{"compound": "Sr2IrPtO6", "space_group": "P-3m1", "method": "PBEsol", "calculated density [g/cc]": 7.907, "average nearest-neighbour interatomic distance [Å]": 2.150, "unit cell dimension a [Å]": 5.356, "lattice parameter c [Å]": 5.567, "mean distance between the strontium site and the 6 closest atoms [Å]": 2.679}
{"compound": "TeCl", "space_group": "P-1", "method": "r2SCAN+D3(BJ)", "calculated density [g/cc]": 4.590, "average nearest-neighbour interatomic distance [Å]": 2.617, "unit cell dimension a [Å]": 4.053, "cell parameter along the b axis [Å]": 7.125, "lattice parameter c [Å]": 8.769, "average distance from the Cl site to the atoms in its nearest-neighbour shell [Å]": 2.686}
{"compound": "AlSe (aluminum monoselenide)", "space_group": "I4/mmm", "method": "PBEsol", "calculated density [g/cc]": 4.464, "average nearest-neighbour interatomic distance [Å]": 2.482, "unit cell dimension a [Å]": 3.827, "lattice parameter c [Å]": 10.76, "mean distance between the aluminum site and the 6 closest atoms [Å]": 2.661}
{"compound": "Au2UGe2", "space_group": "I4/mmm", "method": "PBEsol", "remark": "not the ground state", "calculated density [g/cc]": 13.51, "average nearest-neighbour interatomic distance [Å]": 2.635, "unit cell dimension a [Å]": 4.171, "lattice parameter c [Å]": 10.98, "mean distance between the gold site and the 4 closest atoms [Å]": 2.597}
{"compound": "Sn4Au3CuEu2", "space_group": "C222", "method": "PBEsol", "calculated density [g/cc]": 10.24, "average nearest-neighbour interatomic distance [Å]": 2.804, "unit cell dimension a [Å]": 6.460, "cell parameter along the b axis [Å]": 11.12, "lattice parameter c [Å]": 6.472, "mean distance between the tin site and the 5 closest atoms [Å]": 2.698}
{"compound": "Pb2SrBaTe4", "space_group": "P2/m", "method": "r²SCAN", "calculated density [g/cc]": 6.276, "average nearest-neighbour interatomic distance [Å]": 3.321, "unit cell dimension a [Å]": 8.235, "cell parameter along the b axis [Å]": 4.752, "lattice parameter c [Å]": 8.242, "cell angle beta (conventional cell) [degrees]": 109.4}
{"compound": "AlSc3Se3S3", "space_group": "R3", "method": "HSE06", "calculated density [g/cc]": 3.795, "average nearest-neighbour interatomic distance [Å]": 2.540, "unit cell dimension a [Å]": 6.505, "lattice parameter c [Å]": 17.73, "mean distance between the aluminum site and the 6 closest atoms [Å]": 2.521}
{"compound": "Rh2CdSe4", "space_group": "C2/m", "method": "r²SCAN", "calculated density [g/cc]": 6.948, "average nearest-neighbour interatomic distance [Å]": 2.542, "unit cell dimension a [Å]": 13.93, "cell parameter along the b axis [Å]": 3.755, "lattice parameter c [Å]": 6.540, "cell angle beta (conventional cell) [degrees]": 117.6}
{"compound": "PdHfSb", "space_group": "P-62m", "method": "r²SCAN", "calculated density [g/cc]": 11.58, "average nearest-neighbour interatomic distance [Å]": 2.725, "unit cell dimension a [Å]": 6.978, "lattice parameter c [Å]": 4.149, "average distance from the Sb site to the atoms in its nearest-neighbour shell [Å]": 2.727}
{"compound": "NbTi2KO6", "space_group": "C2/m", "method": "r²SCAN", "calculated density [g/cc]": 4.162, "average nearest-neighbour interatomic distance [Å]": 1.969, "unit cell dimension a [Å]": 14.59, "cell parameter along the b axis [Å]": 5.438, "lattice parameter c [Å]": 7.578, "cell angle beta (conventional cell) [degrees]": 120.8}
{"compound": "SnRb2Po2", "space_group": "Ibam", "method": "r²SCAN", "calculated density [g/cc]": 4.809, "average nearest-neighbour interatomic distance [Å]": 3.409, "unit cell dimension a [Å]": 8.060, "cell parameter along the b axis [Å]": 15.45, "lattice parameter c [Å]": 7.848, "mean distance between the tin site and the 4 closest atoms [Å]": 3.168}
{"compound": "Pt5Ni7", "space_group": "Pmmm", "method": "PBEsol", "calculated density [g/cc]": 15.35, "average nearest-neighbour interatomic distance [Å]": 2.509, "unit cell dimension a [Å]": 3.670, "cell parameter along the b axis [Å]": 5.229, "lattice parameter c [Å]": 7.817, "min. NN distance for Pt [Å]": 2.463}
{"compound": "Ge3Hg3Se5Te", "space_group": "C2/m", "method": "r²SCAN", "calculated density [g/cc]": 7.826, "average nearest-neighbour interatomic distance [Å]": 2.814, "unit cell dimension a [Å]": 12.80, "cell parameter along the b axis [Å]": 5.763, "lattice parameter c [Å]": 8.124, "cell angle beta (conventional cell) [degrees]": 108.1}
{"compound": "Sn5Co4Fe", "space_group": "P4/mmm", "method": "PBEsol", "calculated density [g/cc]": 9.810, "average nearest-neighbour interatomic distance [Å]": 2.678, "unit cell dimension a [Å]": 3.114, "lattice parameter c [Å]": 15.45, "mean distance between the tin site and the 8 closest atoms [Å]": 2.690}
{"compound": "Mg6S5Se", "space_group": "R3m", "method": "r²SCAN", "calculated density [g/cc]": 2.302, "average nearest-neighbour interatomic distance [Å]": 2.456, "unit cell dimension a [Å]": 4.037, "lattice parameter c [Å]": 59.06, "mean distance between the magnesium site and the 4 closest atoms [Å]": 2.469}
{"compound": "Sr2FeNbO6 (strontium iron niobate)", "space_group": "Fm-3m", "method": "r²SCAN", "calculated density [g/cc]": 5.542, "average nearest-neighbour interatomic distance [Å]": 2.146, "unit cell dimension a [Å]": 7.955, "mean distance between the iron site and the 6 closest atoms [Å]": 2.001}
{"compound": "BaCa5ZrO8", "space_group": "Immm", "method": "HSE06", "calculated density [g/cc]": 3.941, "average nearest-neighbour interatomic distance [Å]": 2.280, "unit cell dimension a [Å]": 6.769, "cell parameter along the b axis [Å]": 7.073, "lattice parameter c [Å]": 9.803, "mean distance between the calcium site and the 6 closest atoms [Å]": 2.443}
{"compound": "Cr6CSe2", "space_group": "C2/m", "method": "PBEsol", "calculated density [g/cc]": 7.534, "average nearest-neighbour interatomic distance [Å]": 2.130, "unit cell dimension a [Å]": 10.70, "cell parameter along the b axis [Å]": 2.987, "lattice parameter c [Å]": 6.654, "cell angle beta (conventional cell) [degrees]": 92.77}
{"compound": "ZrSiO4 (zirconium silicate)", "space_group": "Pmmm", "method": "r²SCAN", "calculated density [g/cc]": 4.804, "average nearest-neighbour interatomic distance [Å]": 1.895, "unit cell dimension a [Å]": 2.976, "cell parameter along the b axis [Å]": 6.455, "lattice parameter c [Å]": 6.596, "mean distance between the silicon site and the 6 closest atoms [Å]": 1.906, "experiment": "ZrSiO4 (phase not stated): density = 4.7 g/cm³"}
{"compound": "Hg2Pb3Te5", "space_group": "R-3m", "method": "r²SCAN", "calculated density [g/cc]": 8.583, "average nearest-neighbour interatomic distance [Å]": 3.162, "unit cell dimension a [Å]": 4.502, "lattice parameter c [Å]": 54.92, "mean distance between the mercury site and the 6 closest atoms [Å]": 3.102}
{"compound": "FeAuPdMn", "space_group": "I-4m2", "method": "PBEsol", "calculated density [g/cc]": 12.23, "average nearest-neighbour interatomic distance [Å]": 2.709, "unit cell dimension a [Å]": 3.832, "lattice parameter c [Å]": 7.660, "mean distance between the gold site and the 12 closest atoms [Å]": 2.709}
{"compound": "Sr4In2Ag6Sn3Ge5", "space_group": "Fmm2", "method": "r²SCAN", "calculated density [g/cc]": 6.817, "average nearest-neighbour interatomic distance [Å]": 2.826, "unit cell dimension a [Å]": 8.842, "cell parameter along the b axis [Å]": 8.974, "lattice parameter c [Å]": 23.90, "average distance from the Ag site to the atoms in its nearest-neighbour shell [Å]": 2.802}
{"compound": "RuPd6Fe", "space_group": "P4/mmm", "method": "PBEsol", "remark": "doubtful", "calculated density [g/cc]": 11.63, "average nearest-neighbour interatomic distance [Å]": 2.706, "unit cell dimension a [Å]": 3.852, "lattice parameter c [Å]": 7.653, "mean distance between the ruthenium site and the 12 closest atoms [Å]": 2.727}
{"compound": "C4H9Sb7", "space_group": "P21/m", "method": "r2SCAN+D3(BJ)", "remark": "doubtful: the cells may differ in a second way, such as a distortion that only some of them made, so their differences needn't come from the stated change", "calculated density [g/cc]": 4.124, "unit cell dimension a [Å]": 9.035, "cell parameter along the b axis [Å]": 5.849, "lattice parameter c [Å]": 14.09, "cell angle beta (conventional cell) [degrees]": 100.4, "average distance from the Sb site to the atoms in its nearest-neighbour shell [Å]": 2.608}
{"compound": "BiAu6Sc", "space_group": "P4/mmm", "method": "r²SCAN", "calculated density [g/cc]": 15.24, "average nearest-neighbour interatomic distance [Å]": 2.905, "unit cell dimension a [Å]": 6.351, "lattice parameter c [Å]": 3.879, "mean distance between the gold site and the 12 closest atoms [Å]": 3.039}
{"compound": "OsMnBaO6", "space_group": "P-31c", "method": "PBEsol", "calculated density [g/cc]": 6.246, "average nearest-neighbour interatomic distance [Å]": 1.973, "unit cell dimension a [Å]": 5.137, "lattice parameter c [Å]": 11.13}
{"compound": "Bi3Ga7As2Sb2", "space_group": "R3m", "method": "r²SCAN", "calculated density [g/cc]": 6.298, "average nearest-neighbour interatomic distance [Å]": 2.596, "unit cell dimension a [Å]": 4.314, "lattice parameter c [Å]": 74.03, "mean distance between the gallium site and the 4 closest atoms [Å]": 2.644}
{"compound": "NbV2Ge2", "space_group": "P4/mbm", "method": "r²SCAN", "calculated density [g/cc]": 7.587, "average nearest-neighbour interatomic distance [Å]": 2.540, "unit cell dimension a [Å]": 6.728, "lattice parameter c [Å]": 3.288, "mean distance between the vanadium site and the 6 closest atoms [Å]": 2.580}
{"compound": "In2NiPd3Au2", "space_group": "Amm2", "method": "r²SCAN", "calculated density [g/cc]": 12.86, "average nearest-neighbour interatomic distance [Å]": 2.784, "unit cell dimension a [Å]": 4.607, "cell parameter along the b axis [Å]": 5.675, "lattice parameter c [Å]": 9.895, "mean distance between the palladium site and the 12 closest atoms [Å]": 2.838}
{"compound": "YPtSiGe", "space_group": "Cm", "method": "r²SCAN", "calculated density [g/cc]": 8.493, "average nearest-neighbour interatomic distance [Å]": 2.593, "unit cell dimension a [Å]": 17.13, "cell parameter along the b axis [Å]": 4.131, "lattice parameter c [Å]": 8.505, "cell angle beta (conventional cell) [degrees]": 90.01}
{"compound": "CdAgRbS2", "space_group": "P2/c", "method": "r²SCAN", "calculated density [g/cc]": 4.541, "average nearest-neighbour interatomic distance [Å]": 2.626, "unit cell dimension a [Å]": 7.683, "cell parameter along the b axis [Å]": 6.040, "lattice parameter c [Å]": 6.367, "cell angle beta (conventional cell) [degrees]": 113.7}
{"compound": "BiSF", "space_group": "P6_3mc", "method": "r2SCAN+D3(BJ)", "calculated density [g/cc]": 6.759, "average nearest-neighbour interatomic distance [Å]": 2.554, "unit cell dimension a [Å]": 4.038, "lattice parameter c [Å]": 9.047, "mean distance between the sulfur site and the 3 closest atoms [Å]": 2.745}